Computed values

HSE06 on r2SCAN geometries run on Br_S-doped wurtzite CdS (P63mc, 6.25% of S sites, 1.2×10²¹ cm⁻³), periodic array of neutral dopants, at the undoped r2SCAN+rVV10 lattice, no spin-orbit coupling (remark: not checked against measurements) finished: shift of the valence band edge on doping (aligned at the host's cores) = -0.048 eV, spectral weight kept by the valence band edge = 87 %, share of the valence band edge on Br = 0.5 %, shift of the conduction band edge on doping (aligned at the host's cores) = -0.223 eV, spectral weight kept by the conduction band edge = 99 %, share of the conduction band edge on Br = 1.9 %
r2SCAN meta-GGA run on SiGe (F-43m) with S on 1.56% of the Si sites (3.7×10²⁰ cm⁻³), ordered alloy, periodic array of neutral dopants, at the undoped r2SCAN lattice, site symmetry -43m, no spin-orbit coupling (remark: not checked against measurements; another form is close in energy, and other methods may prefer it; its carriers are neither clearly free nor bound) finished: shift of the valence band edge on doping (aligned at the host's cores) = -0.047 eV, spectral weight kept by the valence band edge = 97 %, share of the valence band edge on S = 0.8 %
TASK on r2SCAN geometries run on bulk InP (F-43m) in which Ga substitutes for 6.25% of the In (N_Ga = 1.2×10²¹ cm⁻³), periodic array of neutral dopants, at the undoped r2SCAN+rVV10 lattice, no spin-orbit coupling (remark: not checked against measurements) finished: shift of the valence band edge on doping (aligned at the host's cores) = -0.016 eV, spectral weight kept by the valence band edge = 99 %, share of the valence band edge on Ga = 1.1 %, shift of the conduction band edge on doping (aligned at the host's cores) = -0.064 eV, spectral weight kept by the conduction band edge = 99 %, share of the conduction band edge on Ga = 4.2 %
r2SCAN meta-GGA run on InSb (F-43m) with Te replacing 3.12% of the Sb atoms (4.5×10²⁰ cm⁻³), periodic array of neutral dopants, at the undoped r2SCAN+rVV10 lattice, no spin-orbit coupling (remark: not checked against measurements) finished: shift of the valence band edge on doping (aligned at the host's cores) = -0.060 eV, spectral weight kept by the valence band edge = 99 %, share of the valence band edge on Te = 1.6 %, shift of the conduction band edge on doping (aligned at the host's cores) = -0.065 eV, spectral weight kept by the conduction band edge = 99 %, share of the conduction band edge on Te = 1.2 %
LAK on r2SCAN geometries run on ZnO (P63mc) with S on 1.39% of the O sites (5.9×10²⁰ cm⁻³), periodic array of neutral dopants, at the undoped r2SCAN lattice, no spin-orbit coupling (remark: not checked against measurements) finished: shift of the valence band edge on doping (aligned at the host's cores) = 0.024 eV, spectral weight kept by the valence band edge = 97 %, share of the valence band edge on S = 2.8 %, shift of the conduction band edge on doping (aligned at the host's cores) = 0.053 eV, spectral weight kept by the conduction band edge = 99 %, share of the conduction band edge on S = 0.7 %
LAK on r2SCAN geometries run on InP (F-43m) with N on 3.12% of the P sites (6.1×10²⁰ cm⁻³), periodic array of neutral dopants, at the undoped r2SCAN+rVV10 lattice, no spin-orbit coupling (remark: not checked against measurements) finished: shift of the valence band edge on doping (aligned at the host's cores) = -0.021 eV, spectral weight kept by the valence band edge = 97 %, share of the valence band edge on N = 1.5 %, shift of the conduction band edge on doping (aligned at the host's cores) = -0.475 eV, spectral weight kept by the conduction band edge = 64 %, share of the conduction band edge on N = 5.0 %
TASK on r2SCAN geometries run on bulk InP (F-43m) in which Al substitutes for 6.25% of the In (N_Al = 1.2×10²¹ cm⁻³), periodic array of neutral dopants, at the undoped r2SCAN+rVV10 lattice, no spin-orbit coupling (remark: not checked against measurements) finished: shift of the valence band edge on doping (aligned at the host's cores) = -0.049 eV, spectral weight kept by the valence band edge = 97 %, share of the valence band edge on Al = 0.6 %, shift of the conduction band edge on doping (aligned at the host's cores) = 0.029 eV, spectral weight kept by the conduction band edge = 100 %, share of the conduction band edge on Al = 1.3 %
TASK on r2SCAN geometries run on hexagonal SiC (4H, P6₃mc) containing 3.8×10²⁰ Te atoms/cm³ in place of 0.781% of the C atoms, periodic array of neutral dopants, site beside 4 Si (hexagonal), at the undoped r2SCAN lattice, site symmetry m, no spin-orbit coupling (remark: not checked against measurements; another form is close in energy, and other methods may prefer it) finished: shift of the valence band edge on doping (aligned at the host's cores) = -0.034 eV, spectral weight kept by the valence band edge = 82 %, share of the valence band edge on Te = 4.4 %, shift of the conduction band edge on doping (aligned at the host's cores) = -0.021 eV, spectral weight kept by the conduction band edge = 83 %, share of the conduction band edge on Te = 1.4 %